Simulation summary

| Crystal | Symmetry | System | Method | Remark | N(E) within ~0.4 eV of EF [states/eV per atom] |
|---|---|---|---|---|---|
| In₃NSb₂ | I4̄m2 | - | r2SCAN+SOC | - | 0.204 |
| Ag₉Al₂Sn | P4/mmm | - | PBEsol+D3(BJ) | - | 0.298 |
| ordered Mg₂PdGa₀.₅Al₀.₅ | P6̄m2 | Au dopant on a Pd site (next to 3 Al and 8 Mg), 1 in every 8 substituted | vdW-DF3-opt2 | doubtful | 0.258 |
| Ca2AuGa | Fm-3m | neutral He interstitial, 32-atom cell | GGA-PBEsol | - | 0.561 |
| Ca₄In₂O | I4₁/amd | - | BEEF-vdW | - | 0.344 |
| B₆C | R3̄m | Ga dopant on a C site, x_Ga = 12.5% | LDA | - | 0.077 |
| CaPd₄Ge₂ | P4₂/mnm | Ag dopant on a Pd site, 1 in every 16 substituted | GGA-PBEsol | - | 0.458 |
| ScBiRu₂O₆ | R3 | Hf dopant on a Sc site, 1 in every 4 substituted | BLYP | doubtful: the average over energy may be far from the value at the Fermi level itself, and can even change the other way | 0.595 |
| RhPtCu₂ | P4/mmm | neutral vacant Pt site, periodic cell with 32 atoms | r²SCAN | - | 1.282 |
| CaGa2Al | Pnma | - | optPBE-vdW | - | 0.316 |
| V₆FeIr | Pm3̄ | Mn dopant on a Fe site, 1 in every 4 substituted | HSE | - | 0.498 |
| BaCa₃Ir | R3̄m | Cs dopant on a Ba site, 1 in every 7 substituted | HSE | - | 0.606 |